DFT results

r²SCAN+rVV10 predicts that a C atom (bonded to O and Co; one of 3 alike) of intact adsorbed Co(CO)3(NO) on a-HfO2 functionalized with OH at 6.7 groups/nm² (adsorbed at a surface density of 0.84 × 10¹⁴ per cm²) (remark: one small patch, and a learned potential made the glass) has a d_C-O of 1.14 angstrom, a d_C-Co of 1.78 angstrom and a height along the surface normal, measured from the adsorbate-free slab's topmost heavy atom of -0.8 angstrom.